With r²SCAN, we obtain for Cu21Pt8Mg14Ba2 (P-3m1) a D(E_F) of 0.334 per eV per atom.